Crystal & Symmetry & System & Method & Electron affinity χ [eV] \\
\hline
strontium magnesium antimonide (Sr$_2$MgSb$_2$) & Cmc2$_1$ & (1 0 0) facet, 4.7 Å thick film & PBEsol & 3.13 \\
TaS2H & R3m & sheet, 1 layer & TASK & 3.75 \\